Calculations on bis(ethylcyclopentadienyl)ruthenium adsorbed on a full inhibitor layer of chlorotrimethylsilane (bound by SiMe3Cl → SiC3H8Cl* + ½ H2; 1.9 per nm²) on bare (0001) face of ruthenium (supercell area of 1.57 nm²) with r²SCAN+rVV10 yield a shortest distance from the molecule's C to the surface's Ru of 2.43 Å, a height of the precursor's Ru above the undisturbed layer's top heavy atom of -0.2 Å and a net Bader charge of the adsorbed molecule of 0.01 e.